{"compound": "amorphous InGaZnO4 of low density (5.24 g/cm³)", "system": "Ga atom (bonded to 4 O; 2.87 Å from the defect) at interstitial H (charge -1; as a hydroxyl; nearest metals Ga at 2.5 Å, In at 2.6 Å, In at 2.9 Å, Ga at 2.9 Å and In at 3.0 Å)", "method": "HSE06 on r2SCAN geometries", "remark": "such values missed their lab check; a learned potential made the glass; metals trap two of the electrons, and in HSE06 such forms are almost never as stable as charge +1; includes a lasting rearrangement of the glass", "nuclear quadrupole coupling constant C_Q of ⁷¹Ga [MHz]": 8.9}